First-principles data

At the r2SCAN level, N_O (site 1 of 3) in TiV3O8 (space group No. 65) (site fraction 1/16) shows a mean density of states in a window of roughly ±0.4 eV centred on EF of 0.257 states/eV per atom, a DOS spin polarization near EF of 98.32 %, a net spin magnetization integrated over the cell of 5 μ_B and a highest spin magnetic moment among all atomic sites of 1.067 μ_B.

According to PBE, the (010) surface of TaNbAsP (space group Imm2) (8.5 Å film) has a mean density of states in a window of roughly ±0.2 eV centred on EF of 0.702 states/eV per atom.

At the PBEsol level, Ge2BiSbTe4Se (space group No. 8) shows a density of 6.618 g/cm^3, a ⟨dNN⟩ of 2.802 Å, a length of lattice vector a of 13.40 Å, a lattice parameter b of 5.931 Å, a lattice parameter c of 9.483 Å and a ∠(a, c) of the conventional cell of 134.8 °.

According to PBE, a (111) film of NbZn3 (thickness: approx. 9 Å) has a length of lattice vector a of 5.558 Å, a ⟨dNN⟩ of 2.627 Å and a thickness between the outermost atoms of 7.236 Å.

According to SCAN, Sr2TiTaO6 (space group No. 123) has a mean density of states in a window of roughly ±0.4 eV centred on EF of 0.208 states/eV per atom.

According to PBEsol, a neutral O vacancy (site 2 of 2) in In2GaAlO6 (space group R3) (40-atom cell) has a mean outward displacement of first-shell atoms from the defect site of -0.032 Å and a maximum host-atom displacement of 0.394 Å.

According to r2SCAN, the (0001) surface of Nb2WMo2 (space group R-3m) (4.6 Å film) has a work function Φ of 3.52 eV.

At the PBE+D3(BJ) level, a sheet of TaPtS3Se (space group No. 6) (number of layers: 2) shows a ⟨dNN⟩ of 2.431 Å, a thickness between the outermost atoms of 9.041 Å and a mean layer spacing of 5.776 Å.

At the r2SCAN level, SnGeO4 (space group Pmmm) shows a G_Hill of 113.2 GPa, an isotropic Young's modulus in the Voigt–Reuss–Hill (VRH) scheme of 291.9 GPa, a Poisson's ratio (Voigt–Reuss–Hill average) of 0.290, a longitudinal sound velocity vl (polycrystalline) of 7.644 km s⁻¹, a shear sound speed (polycrystalline) of 4.159 km s⁻¹ and a ΘD (elastic) of 624.9 K.

At the PBE level, P_C in PbGeCSi (space group No. 160) (with 14.3% phosphorus) shows a mean density of states in a window of roughly ±0.4 eV centred on EF of 0.141 states/eV per atom.

According to r2SCAN+D3(BJ), In3Se2S (space group No. 8) has a direction-averaged hole mass mh (harmonic mean) of 0.274 m_0.

At the GFN1-xTB (tight binding) level, neutral V_W in W (32-atom supercell, referenced to the pure elements) shows a ΔEf of 1.01 eV. In experiments on W (bcc, Im-3m), the vacancy formation energy is 3.6 eV (quenching).

According to PBEsol, neutral V_O (site 6 of 6) in Mg2SiGeO6 (space group No. 8) (cell size N_atoms = 30) has a maximum host-atom displacement of 0.166 Å.

According to PBE+D3(BJ), a sheet of MnBi2Se2Te2 (space group No. 166) (1 monolayer) has a theoretical band gap of 0.46 eV.

At the HSE06 level, Rb2NaCoF6 (space group No. 225) shows a magnetic moment per atom of 0.40 μB per atom.

According to r2SCAN, the (110) surface of CoNi4Al5 (space group No. 123) (t_film = 8.0 Å) has a mean density of states in a window of roughly ±0.2 eV centred on EF of 0.526 states/eV per atom.